| crystal | case | theory | remark | Zr 3d5/2 binding energy (referenced to the vacuum level of the adsorbate-free surface, calibrated to one measured line) [eV] |
|---|---|---|---|---|
| surface-hydroxylated m-ZrO₂(-111) (4.5 OH_br/nm²) | surface Zr atom (bonded to 7 O, and to O of the adsorbate; 1.2 Å below the adsorbate-free surface's top heavy atom) beside intact adsorbed tricarbonyl(1,3-cyclohexadiene)ruthenium, at a coverage of 0.75/nm² | HSE06 ΔSCF on r2SCAN+rVV10 geometries | its lab check passed, but had no case like this; its calibration, in a metal, may not carry over; less sure for a transition metal in a compound | 186.68 |